First-principles data

formula & space group & case & theory & remark & calculated slab band gap including surface states [eV] \\
\hline
Si & Fd$\bar{3}$m & (111) cleavage with Sn replacing Si atoms at the fracture plane, 1.95 Sn per nm² or 1 per 4 primitive cells of the plane, neutral cell, cut between atomic planes 2.36 Å apart, with Sn on the relaxed surface after cleaving & r2SCAN & may depend on the slab's thickness; on a k-mesh that may miss the band edges & 0.29 \\